PBEsol run on monoclinic BaZnIn4 (P2_1/m), Rb_Ba center, 1 in 4 finished: density of electronic states g(E) within roughly 0.4 eV on either side of the Fermi level = 0.394 states/eV per atom
HISS run on tetragonal WRhPt14 (P4/mmm), Vac_Pt^0 center (site 2 of 5), 32-atom cell finished: density of electronic states g(E) within roughly 0.4 eV on either side of the Fermi level = 0.809 states/eV per atom
HSE06 run on monoclinic Hf2Zr4TiN7 (Cm), Vac_N^0 center (site 6 of 7), 42-atom cell finished: density of electronic states g(E) within roughly 0.4 eV on either side of the Fermi level = 0.299 states/eV per atom
BEEF-vdW run on monoclinic Ti10PdSb5 (C2), Vac_Sb^0 center (next to 10 Ti), 32-atom cell finished: density of electronic states g(E) within roughly 0.4 eV on either side of the Fermi level = 1.169 states/eV per atom
PBEsol run on cubic TiIrCoAl (F-43m), Cu_Ir center, 1 in 8 finished: density of electronic states g(E) within roughly 0.4 eV on either side of the Fermi level = 0.505 states/eV per atom, net spin magnetization integrated over the cell = 5.986 μB, maximum site-projected spin moment = 0.913 μB
HSE06 run on Ti2CAs (R-3m) finished: density of electronic states g(E) within roughly 0.4 eV on either side of the Fermi level = 0.429 states/eV per atom
PBEsol run on monoclinic thallium monotelluride (TlTe) (C2/c), Bi_Tl center, 1 in 16 finished: density of electronic states g(E) within roughly 0.4 eV on either side of the Fermi level = 0.220 states/eV per atom
HSE06 run on ZnCo11Al6Si12 (P31m) finished: density of electronic states g(E) within roughly 0.4 eV on either side of the Fermi level = 0.161 states/eV per atom
r2SCAN+D3(BJ) run on monoclinic PdNb2S6 (C2/m), Mo_Nb center, 1 in 6 finished: density of electronic states g(E) within roughly 0.4 eV on either side of the Fermi level = 0.186 states/eV per atom
vdW-DF3-opt1 run on hexagonal Ni3Sn, Zn_Sn center, 1 in 6 (remark: doubtful: the average over energy may be far from the value at the Fermi level itself, and can even change the other way) finished: density of electronic states g(E) within roughly 0.4 eV on either side of the Fermi level = 0.980 states/eV per atom
HSEsol run on hexagonal Mg3RuPd2Sn3 (P-62m) finished: density of electronic states g(E) within roughly 0.4 eV on either side of the Fermi level = 0.325 states/eV per atom
HSE06 run on tetragonal Pt2AuCu5 (I4/mmm) finished: density of electronic states g(E) within roughly 0.4 eV on either side of the Fermi level = 0.243 states/eV per atom
MGGAC run on MgIrP (Pnma) finished: density of electronic states g(E) within roughly 0.4 eV on either side of the Fermi level = 0.307 states/eV per atom
PBEsol run on ThSi2-type YSi2 (I41/amd), Sb substituting for Si, 1 in 36 finished: density of electronic states g(E) within roughly 0.4 eV on either side of the Fermi level = 0.406 states/eV per atom
r²SCAN run on rock-salt indium monoselenide, Hf_In center, 1 in 16 finished: density of electronic states g(E) within roughly 0.4 eV on either side of the Fermi level = 0.412 states/eV per atom
PBEsol+SOC run on tetragonal HfFe2Al (P4/mmm), Zr_Hf center, 12.5% Zr (remark: doubtful: the result may owe much to the strain of another method's geometry) finished: density of electronic states g(E) within roughly 0.4 eV on either side of the Fermi level = 1.060 states/eV per atom, net spin magnetization integrated over the cell = 5.72 μB, maximum site-projected spin moment = 0.586 μB, maximum on-site orbital magnetic moment (absolute value) = 0.042 μB
PBEsol run on SrAg2GaSn (I4mm), Zn substituting for Ag, 1 in 10 finished: density of electronic states g(E) within roughly 0.4 eV on either side of the Fermi level = 0.410 states/eV per atom
PBEsol run on monoclinic Y3Pd2Si3 (P2_1/m) finished: density of electronic states g(E) within roughly 0.4 eV on either side of the Fermi level = 0.498 states/eV per atom
PBEsol run on trigonal W2Mo3AlN6 (P3m1), Vac_W^0 center (site 1 of 2), 48-atom cell finished: density of electronic states g(E) within roughly 0.4 eV on either side of the Fermi level = 0.480 states/eV per atom
PBEsol run on monoclinic TiVW4N6 (Pm), C_N center (site 4 of 6), 1 in 12 finished: density of electronic states g(E) within roughly 0.4 eV on either side of the Fermi level = 0.384 states/eV per atom
PBEsol run on BaPdSnSi2 (I4mm), neutral Si-on-Sn antisite, 25-atom cell finished: density of electronic states g(E) within roughly 0.4 eV on either side of the Fermi level = 0.346 states/eV per atom
r²SCAN run on Sc4Ga3Ge (Pmm2) finished: density of electronic states g(E) within roughly 0.4 eV on either side of the Fermi level = 0.660 states/eV per atom
PBEsol run on tetragonal La2Pd4InSi3 (P-4m2), Pt_Pd center (site 3 of 3), 1 in 16 finished: density of electronic states g(E) within roughly 0.4 eV on either side of the Fermi level = 0.568 states/eV per atom
PBEsol run on tetragonal BaRu2BP (I4mm), O_i^0 center, 25-atom cell finished: density of electronic states g(E) within roughly 0.4 eV on either side of the Fermi level = 0.313 states/eV per atom
r²SCAN run on Ti6CoGa2 (P-62m) finished: density of electronic states g(E) within roughly 0.4 eV on either side of the Fermi level = 1.101 states/eV per atom
PBEsol run on tetragonal Pt6PdSn (P4/mmm), Ga_Sn center, 1 in 4 finished: density of electronic states g(E) within roughly 0.4 eV on either side of the Fermi level = 0.990 states/eV per atom
r²SCAN run on Mg9In2Sn (P4/mmm) finished: density of electronic states g(E) within roughly 0.4 eV on either side of the Fermi level = 0.359 states/eV per atom
HSE03 run on LaCu2Zn10 (P-1), neutral O interstitial, 26-atom cell finished: density of electronic states g(E) within roughly 0.4 eV on either side of the Fermi level = 0.277 states/eV per atom
BLYP run on BaPd2P4 (I4/mmm) finished: density of electronic states g(E) within roughly 0.4 eV on either side of the Fermi level = 0.277 states/eV per atom
r²SCAN run on NiMn (P2/m) (remark: doubtful: it relaxed to a cell whose proportions differ from the given one's by over 8%) finished: density of electronic states g(E) within roughly 0.4 eV on either side of the Fermi level = 0.542 states/eV per atom, spin polarization ratio near the Fermi energy = -37.59 %, maximum site-projected spin moment = 3.750 μB
HSEsol+SOC run on tetragonal InAl8 (I4/mmm), Vac_Al^0 center (next to 11 Al and 1 In), 27-atom cell (remark: doubtful) finished: density of electronic states g(E) within roughly 0.4 eV on either side of the Fermi level = 0.335 states/eV per atom
HSE12 run on triclinic Sc2Hf3Co2 (P-1) finished: density of electronic states g(E) within roughly 0.4 eV on either side of the Fermi level = 0.702 states/eV per atom